Computed values

Crystal	Symmetry	Case	Theory	Remark	Result
GaMe3 adsorbed on TiN(111), with a full layer of NH in the places of the next N	-	coverage 1.08 per nm², intact	rev-vdW-DF2	not checked against measurements; an idealized termination	ΔE<sub>ads</sub> (negative means binding) -0.50 eV
PtGe	Pnma	glide by [100] on the (010) slip plane, interplanar spacing at the slip plane 1.86 Å, lattice parameters b < a < c	PBEsol on r2SCAN geometries	not checked against measurements	γ<sub>us</sub> (normal relaxation only) 1639 mJ/m²
wurtzite GaN	P6<sub>3</sub>mc	Ni at an interstitial site, charge +1, spin 1/2, about Cs symmetry, nucleus: Ga with 4 N at 1.90 to 2.04 Å and 1 Ni at 2.38 Å, 2.38 Å from the atom with the most spin	r2SCAN on HSE06 geometries	the isotropic part lacks core polarization; in a test radical the isotropic part was over 25% off the all-electron value	isotropic hf interaction constant a of ⁶⁹Ga -15.7 MHz; dipolar hyperfine coupling T(⁶⁹Ga) (A∥ = A<sub>iso</sub> + 2T) 3.85 MHz
Al<sub>2</sub>O<sub>3</sub>/Al<sub>0.25</sub>Ga<sub>0.75</sub>N(0001) stack	-	Al atom (bonded to 4 O at 1.78 to 1.88 Å; 2.0 Å from the defect's centre; 4.9 Å into the amorphous Al2O3 from the interface at the Ga face (0001) of Al0.25Ga0.75N) at an O vacancy (charge 0; 3.9 Å into the amorphous Al2O3 from the interface at the N face (000-1) of Al0.25Ga0.75N) in a stack	PBEsol ΔSCF on HSE06 geometries	atoms' shifts narrowly missed their lab check; one small model of the interface; the glass has partly ordered; the frozen core made Al's shifts 12% off in test molecules; includes this model's interface dipole	Al 2p core-level shift (CLS) from the mean binding energy inside the Al<sub>0.25</sub>Ga<sub>0.75</sub>N in the absence of the defect 0.60 eV; initial-state Al 2p CLS vs. the mean line of the defect-free Al<sub>0.25</sub>Ga<sub>0.75</sub>N interior 0.27 eV; Al 2p final-state shift vs. the average peak position in the interior of the pristine Al<sub>0.25</sub>Ga<sub>0.75</sub>N 0.33 eV
α-cristobalite SiO<sub>2</sub>(101) terminated by 4.9 non-geminal single silanol groups per nm²	-	reaction O-SiCl3* + H2O → O-SiCl2(OH)* + HCl (co-reactant's ligand exchange; following O-H* + SiCl4 → O-SiCl3* + HCl; the grafted Si is bonded to one O of the surface), periodic surface cell, 1.63 nm²	transition-state theory on HSE06-D3(BJ)//r2SCAN+rVV10	r2SCAN+rVV10 missed its lab check on barriers; a higher saddle may lie on the way	log10 k<sub>ads</sub>→TS (k in s⁻¹) at 300 °C 5.0; log10 k<sub>ads</sub>→TS (k in s⁻¹) at 400 °C 5.8
the gas-phase reaction Nb(OMe)5 → NbH(OMe)4 + HCHO	-	-	ωB97M(2)//PBE0-D3(BJ)	not checked against measurements	reaction enthalpy change, ΔH<sub>rxn</sub> (298 K) 207.0 kJ/mol
β-Ga2O3	C2/m	Te on O's site, in its lowest form at each charge	DD-r2SCAN	not checked against measurements	lowest eigenvalue of the elastic dipole tensor in charge state +2, with the Fermi level at the VBM (positive for lattice expansion) 11.9 eV; intermediate principal value of the elastic dipole tensor (positive = expansive) for charge state +2, Fermi level at the VBM 24.0 eV; largest eigenvalue of the defect force-dipole tensor at charge +2, with the Fermi level at the valence band edge (positive when the defect expands the lattice) 33.8 eV
Sr(C5Me5)2 adsorbed on bare Cu(111)	-	not dissociated, surface concentration 0.67E14 cm-2	r2SCAN+rVV10	-	closest bonding distance of adsorbate C to surface Cu 2.54 Å; largest Sr-C bond length change upon adsorption -0.070 Å; largest C-H bond length change upon adsorption 0.023 Å; largest change in carbon-carbon bond length on adsorption 0.017 Å
iridium self-interstitial diffusing along the symmetrical Σ3 (112)[1-10] tilt boundary in CsCl-structured IrAl	-	-	RPBE	not checked against measurements	E<sub>m</sub> along [1-10] 1.00 eV; E<sub>m</sub> along [11-1] 1.29 eV; lowest-direction migration energy relative to bulk 0.43 eV; migration barrier in the easiest direction minus the bulk's, plus the segregation energy -2.13 eV
non-crystalline InGaZnO<sub>4</sub>	-	O atom (neighbours Ga at 1.84 Å (which has 4 O), Zn at 2.03 Å (4 O), Ga at 2.11 Å (6 O), Zn at 2.26 Å (5 O); 2.31 Å from the defect) at interstitial H (charge 0; as H on metal; nearest metals Zn at 1.8 Å, Ga at 2.5 Å, Ga at 2.6 Å, Ga at 2.8 Å and Zn at 2.9 Å)	r²SCAN	a learned potential made the glass; the structure isn't a minimum in HSE06; this form is never the stable one in HSE06	isotropic component of the ¹⁷O hyperfine tensor -33.7 MHz; principal ¹⁷O HFCC (smallest in magnitude) -11.2 MHz; ¹⁷O hyperfine coupling A<sub>yy</sub> (intermediate-magnitude principal value) -11.5 MHz; ¹⁷O hyperfine tensor eigenvalue of greatest magnitude -78.5 MHz
TiAlN<sub>2</sub>	I4<sub>1</sub>/amd	Li at an interstitial site, chemically ordered alloy	PBEsol on r2SCAN geometries	not checked against measurements	solution energy of Li relative to bulk Li 4.30 eV
manganese–lutetium neutral-atom pair in isolation	-	best candidate found for the electronic ground state	scalar-relativistic r2SCAN	-	energy difference ΔE between the second-lowest and lowest electronic configurations found at a separation of 1.6 Å 0.67 eV; energy difference ΔE between the second-lowest and lowest electronic configurations found at a separation of 1.8 Å 0.18 eV; energy difference ΔE between the second-lowest and lowest electronic configurations found at a separation of 2 Å 0.20 eV; energy difference ΔE between the second-lowest and lowest electronic configurations found at a separation of 2.2 Å 0.70 eV
polar orthorhombic (Pca21) ZrO2 with Mg on 3.12% of the cation sites and compensating vacancies on 1.56% of the O sites	-	(001) film at +2% biaxial strain, one quasi-random Zr31MgO63 cell, uniform polarization reversal with oxygen crossing the cation planes, through Pbcm	HSE06 on r2SCAN+rVV10 geometries	-	calculated E<sub>gap</sub> (at the transition state) 4.66 eV
xenon–gold neutral-atom pair in isolation	-	state: lowest found, energy reference: free atoms	scalar-relativistic PBE0	not checked against measurements	pair potential V(r) at r = 0.9 Å 563.9 eV; pair potential V(r) at r = 1 Å 357.1 eV; pair potential V(r) at r = 1.1 Å 227.7 eV; pair potential V(r) at r = 1.2 Å 146.4 eV; pair potential V(r) at r = 1.3 Å 95.12 eV; pair potential V(r) at r = 1.4 Å 62.31 eV
Ru(0001) (clean surface)	-	reaction Hf(NO3)4 → Hf(NO3)4* (between the inhibitors) at a full inhibitor layer of acetylacetone (enol) (bound by Hacac → C5H7O2* + ½ H2; 2.5 per nm²), 1.57 nm² supercell, gas pressure 10 Pa	transition-state theory on rev-vdW-DF2//r2SCAN+rVV10	not checked against measurements; from a constrained structure, not a true saddle; other bonds change too; the adsorbed precursor is ionized, so this holds only at about one per cell; the inhibitors move aside, over an unknown barrier; the top may be a constrained point on the way into the layer; with estimated vibrations	common logarithm of the net per-site reaction rate in s⁻¹ at 150 °C, competition from other reactions ignored -2.5; common logarithm of the net per-site reaction rate in s⁻¹ at 250 °C, competition from other reactions ignored -2.4; common logarithm of the net per-site reaction rate in s⁻¹ at 350 °C, competition from other reactions ignored -2.3
amorphous SiOₓ with x = 1.75 (modelled as Si40O70)	-	one Ar atom, at one cell's bottleneck, in a ring of 8 Si and 7 O atoms, centred 2.54 Å from the nearest atom of the undisturbed glass, closest contact Ar to O 2.77 Å	r2SCAN on r2SCAN+rVV10 geometries	not checked against measurements; the glass is a bond-switching model	permeation barrier (highest point on the lowest-barrier path through the glass, relative to the free gas) 0.66 eV; bottleneck energy of the easiest diffusion path through the glass, relative to the most stable site 0.76 eV
gas-phase reaction Se(NiPr2)2 → Se(NHiPr)(NiPr2) + propene	-	-	r2SCAN-D4//PBE0-D3(BJ)	not checked against measurements	ΔH‡ (298 K), one step 245.1 kJ/mol
isolated Al atom dissolved in a-SiOC (9% C, no H)	-	charge q = 0, average of all cells	r²SCAN	the glass is a bond-switching model; charge or spin leaves the guest in some cells	Bader charge of Al at the transition state of migration 1.04 e; M<sub>tot</sub> at the migration TS 1 μB; minimum Al–neighbour separation at the saddle point of the migration path 1.99 Å; network deformation energy of the glass in the activated state of the diffusion hop 3.78 eV
NiGe<sub>2</sub>	Cmce	r²SCAN geometry, cell setting with c < b < a	r²SCAN	-	ballistic conductance per unit area across the (111) plane 0.665 ×10¹⁵ S/m²
gas-phase reaction GeF3Cl → GeF3 + Cl	-	-	a collision-limit estimate on r2SCAN-D4//PBE0-D3(BJ)	not checked against measurements	log10 of the upper-bound first-order rate constant (s⁻¹) in the high-pressure limit at 200 °C -25.2; log10 of the upper-bound first-order rate constant (s⁻¹) in the high-pressure limit at 300 °C -17.9; log10 of the upper-bound first-order rate constant (s⁻¹) in the high-pressure limit at 400 °C -12.7
the gas-phase reaction IrHF4 → IrF3 + HF	-	-	PBE0-D3(BJ)	not checked against measurements; spin-orbit coupling is treated only roughly; a ground state's spin is unsure	reaction enthalpy change, ΔH<sub>rxn</sub> (298 K) 38.9 kJ/mol; reaction entropy at a temperature of 298 K and a pressure of 1 bar 153 J/(mol K)
Si(NH<sub>2</sub>)F<sub>2</sub>-NHSiH<sub>3</sub> + H<sub>3</sub>PO<sub>4</sub> reaction in water (Si–N bond breaking, silicon nitride cluster model)	-	3 additional explicit water molecules, 1 M etchant, associative mechanism	r2SCAN-D4/SMD//B3LYP-D4	this method missed its lab check	ΔG of TS5 (Si–N cleavage) vs. separated reactants at 25 °C -33.5 kJ/mol; product-complex free energy at 25 °C, referenced to the free reactants -69.4 kJ/mol
vacancy–substitutional complex V_Se–Cr_Mo in a freestanding 2H-MoSe<sub>2</sub> sheet	-	-	HSE06	the defect holds the carrier little better than the perfect sheet does; such values missed their lab check	E(-2/-1) - E<sub>VBM</sub> 2.24 eV; E<sub>CBM</sub> - E(-2/-1) -0.26 eV; (-1/-2) transition level referenced to vacuum -3.49 eV
the aqueous cleavage of the Si-N bond of Si(NH2)3-NHSi(OH)3 (a cluster model of silicon nitride) by water	-	3 further explicit waters, in pure water, associative path	PBE0-D3(BJ)/SMD//B3LYP-D4	this method missed its lab check; the change with temperature is unreliable; probably overstates the barrier, as another protonated group would leave first; ωB97M-V's Si-N barriers are far below those from measured etch rates	log10 of the Eyring rate constant per bond (s⁻¹) in pure water at 80 °C 4.7; log10 of the Eyring rate constant per bond (s⁻¹) in pure water at 160 °C 4.7
baddeleyite-type HfO<sub>2</sub>	-	Fe atom occupying a Hf lattice site, M<sub>tot</sub> = 4 μ_B at q = 0, M<sub>tot</sub> = 5 μ_B at q = -1	HSE06	the spin is unsure; such values missed their lab check	energy of the effective phonon mode at charge 0, 1D configuration coordinate for the 0/-1 transition 31 meV; reorganization energy in charge state -1, from the optimized geometry of charge state 0 1.20 eV; S (q = -1, from the q = 0 geometry) 32; energy of the effective phonon mode at charge -1, 1D configuration coordinate for the 0/-1 transition 32 meV; photoluminescence linewidth at 0 K for recombination of a conduction-band electron with the defect in charge state 0 0.59 eV
amorphous In-Ga-Zn oxide (In:Ga:Zn = 1:3:2)	-	In atom (bonded to 6 O; 3.90 Å from the defect) at interstitial H (charge +1; as a hydroxyl; nearest metals Ga at 2.4 Å, Ga at 2.5 Å, Ga at 2.5 Å, Ga at 2.7 Å and In at 3.2 Å)	HSE06 on r2SCAN geometries	such values missed their lab check, which had only other elements; a learned potential made the glass	quadrupole coupling constant C_Q of ¹¹⁵In -274 MHz
aqueous [Hf(SO4)(H2O)7]²⁺	-	square antiprismatic, singlet, ligand bound by 1 sulfuryl O; ligand, in any protonation state: sulfate	B3LYP-D4/C-PCM with no outer waters	-	highest harmonic vibrational frequency 3814 cm^-1
SiO<sub>2</sub> on InGaZnO<sub>4</sub> (both amorphous)	-	Ga atom (bonded to 4 O at 1.83 to 1.90 Å; 2.4 Å from the defect's centre; 6.0 Å into the amorphous InGaZnO4 from the interface) at an O vacancy with added H (charge +3; 6.3 Å into the amorphous InGaZnO4 from the interface) in a stack	HSE06	one small model of the interface; includes a wider rearrangement of the stack; atoms move off their sites; the passivant doesn't stay bonded at the defect	ground-state Ga partial charge from intrinsic atomic orbitals 1.04 e
single Ru atom on free-standing monolayer 1H-TaS<sub>2</sub> with a single Ta vacancy	-	-	rev-vdW-DF2	the same calculation in r2SCAN+rVV10 missed its lab check	binding energy at the most stable site, relative to the free atom (positive = bound) 11.64 eV; energy change on moving one Ru atom from the bulk to its most stable site -4.48 eV; ΔE at the most stable site, relative to an adatom on the defect-free sheet -6.34 eV
clean (-111) face of ZrO<sub>2</sub> in the monoclinic phase	-	C atom (bonded to 3 H and C; one of 4 alike) of intact adsorbed Hf(NEtMe)4, areal coverage of 0.75 per square nanometer	HSE06 ΔSCF on r2SCAN+rVV10 geometries	its lab check passed, but had no case like this	C 1s BE (vs. E<sub>vac</sub> of the adsorbate-free surface, one-point calibration to experiment) 289.76 eV
glassy MgSiO<sub>3</sub>	-	reaction Si-O + HF → Si-F + H-O of one molecule with one Si-O bond, for the bond that gave the lowest TS in the search	PBE0-D3(BJ) on r2SCAN+rVV10 geometries	barely checked against measurements; a learned potential made the glass; probably about 0.2 eV too low, to judge by coupled cluster on molecules; the search is unsure in glasses with a metal; the molecule may have easier ways to react; the attacked bond doesn't fully break; includes the molecule's move from another atom, where it may react more easily	transition-state energy above the molecule's lowest state beside the bond 0.77 eV
c-Si	-	complex of substitutional Al and substitutional Au, M<sub>tot</sub> = 2 μ_B at q = 0, M<sub>tot</sub> = 1 μ_B at q = -1	DD-r2SCAN	the spin is unsure	E(-1/0) - E<sub>VBM</sub> 0.58 eV; E<sub>CBM</sub> - E(-1/0) 0.57 eV